Simulation summary

TiN(100), N→O substituted (2.8 nm⁻²), from the bare surface, recoil ejection of TiO from the surface, outward-normal kick to the whole TiO group incl. shared ligands, 3 Ti-N, 1 Ti-O and 4 O-Ti bonds to the surface, Ti 0.22 Å below the highest atom, 0.71 nm² cell, 0 K, one trajectory, 11.07 eV recoil by r2SCAN molecular dynamics → net restoring force F acting on the recoiling TiO at 9.24 fs 2.97 eV/Å, net restoring force F acting on the recoiling TiO at 19.42 fs 4.06 eV/Å, net restoring force F acting on the recoiling TiO at 30.68 fs 4.53 eV/Å, net restoring force F acting on the recoiling TiO at 43.76 fs 2.98 eV/Å, net restoring force F acting on the recoiling TiO at 59.07 fs 1.93 eV/Å, net restoring force F acting on the recoiling TiO at 78.57 fs 1.63 eV/Å